According to HSE06@PBE, bixbyite indium(III) oxide (Ia-3, No. 206) (biaxial ε$_{∥}$ = -3%, (001) plane) has a theoretical direct band gap of 2.608 eV. Measurements on unstrained In2O3 (cubic, Ia-3) find a band gap of 2.8 eV (direct).
According to GW (G0W0 from PBE), InGaS$_{2}$ (P-6m2, No. 187) has a theoretical direct band gap of 1.885 eV.
At the HSE level, CaCdF$_{4}$ (P4/mmm, No. 123) (biaxial ε$_{∥}$ = -1.6%, (100) plane) shows a theoretical direct band gap of 6.430 eV.
At the PBE0@PBE level, Al$_{4}$P$_{3}$As (Cm, No. 8) shows a theoretical direct band gap of 3.088 eV.
At the GGA-PBEsol level, Mg$_{2}$CdZnO$_{4}$ (C2/m, No. 12) shows a theoretical direct band gap of 2.205 eV.
At the HSE level, Pb6SnS7 (R-3m) shows a theoretical direct band gap of 0.794 eV.
At the PBE+D3(BJ) level, MoSeTe (P-6m2, No. 187) (biaxial ε$_{∥}$ = -1.5%, (0001) plane) shows a theoretical direct band gap of 0.854 eV.
According to DFT-LDA, gallium nitride (under 3 GPa pressure) has a theoretical direct band gap of 1.831 eV. Experimentally, GaN (P63mc) at ambient pressure has a band gap of 3.44 eV (direct).
At the HSE level, FeSi-type OsSi (P213) shows a theoretical direct band gap of 1.196 eV. In experiments on OsSi (P213), the band gap is 0.34 eV (direct).
According to HSE06@PBE, InGa2AlO6 (R3) has a theoretical direct band gap of 4.051 eV.
According to PBE0, Sc$_{2}$TaNbO$_{8}$ (I-4, No. 82) (biaxial ε$_{∥}$ = -2%, (001) plane) has a theoretical direct band gap of 6.270 eV.
At the HSE06@PBE level, Mo3WS8 (Pmm2) (-0.8% biaxial strain in the (010) plane) shows a theoretical direct band gap of 1.854 eV.